First-principles data

Formula & Space group & Case & Theory & Result & experimental value \\
\hline
HgS (mercury sulfide) & Cmc2₁, no. 36 & - & DFT-PBEsol & shear modulus (Hill average) 15.75 GPa; Young's modulus (Hill average) 43.44 GPa; highest zone-centre vibration of the computed cell 284.2 cm⁻¹; Poisson's ratio (Hill average) 0.379; longitudinal speed of sound in a polycrystal 3.266 km/s; transverse speed of sound in a polycrystal 1.443 km/s & HgS (cinnabar, P3121): longitudinal speed of sound 2.4 km/s, transverse speed of sound 1.27 km/s \\
white tin (Sn) & - & +1.6% biaxial strain in the (001) plane & DFT-PBEsol & resistivity at 300 K 10 μΩ cm & unstrained Sn (I41/amd): resistivity 11.5 μΩ cm (293 K, bulk) \\
NaSrSb & P-62m & - & DFT-PBEsol & mean electron mass 0.16 electron masses & - \\
TaNb₂CN₂ & P3m1, no. 156 & - & DFT-PBEsol & bulk modulus 327 GPa & - \\